Compound & Space group & System & Functional & Remark & ²⁹Si Fermi contact term [MHz] & ²⁹Si anisotropic hyperfine parameter b (with A∥ = a + 2b) [MHz] \\
\hline
β-Si3N4 & P63/m & Al on Si's site next to Si on N's site, charge +1, spin 1/2, on the N site with 3 Si at a mean 1.73 Å, about C1 symmetry, nucleus: Si with 3 N at 1.70 to 1.73 Å and 1 Si at 2.21 Å, 2.21 Å from the atom with the most spin & DD-PBE0 on HSE06 geometries & this charge is never the stable one; the isotropic part lacks core polarization & -33.0 & -4.50 \\
diamond cubic Si & Fd-3m & Au on Si's site next to Bi on Si's site, charge +1, spin 3/2, about C3v symmetry, nucleus: Si with 3 Si at 2.34 Å and 1 Bi at 2.62 Å, 4.41 Å from the atom with the most spin, mean of 3 alike & r²SCAN on HSE06 geometries & the ground state is unsure; the isotropic part lacks core polarization & -3.65 & -2.37 \\
4H-SiC & - & interstitial Ru, 4H polytype, charge -1, spin 1/2, about C1 symmetry, nucleus: Si with 3 C at 1.85 to 1.96 Å and 1 Ru at 2.16 Å, 2.16 Å from the atom with the most spin & PBEsol on HSE06 geometries & the isotropic part lacks core polarization & -37.9 & -4.95 \\
quartz (SiO$_{2}$) & P3$_{2}$21, No. 154 & Zr-on-Si substitution paired with an O self-interstitial, charge +1, spin 1/2, about C1 symmetry, nucleus: Si with 4 O at 1.60 to 1.63 Å, 4.16 Å from the atom with the most spin & r²SCAN on HSE06 geometries & the isotropic part lacks core polarization & -0.21 & -0.23 \\